Simulation summary

With r²SCAN, we obtain for Li3AgCl4 (lithium silver chloride) (space group Pmn2_1) a net moment of 0.0 μB per atom.
With r²SCAN, we obtain for Na6Be8O11 (sodium beryllium oxide) (space group P-1) an energy of formation of -2.4 eV per atom.
With r²SCAN+rVV10, we obtain for the Cl1 F3 Si1 (10-1) surface (space group P2_1) a surface energy of 0.1 J/m².
Calculations on SrNi4O8 (strontium nickel oxide) (space group R-3m) with r²SCANh yield a largest atomic moment of 1.69 μB, a magnetisation of 0.00 T and a lead of parallel spins over the best other order of -4 meV per magnetic atom.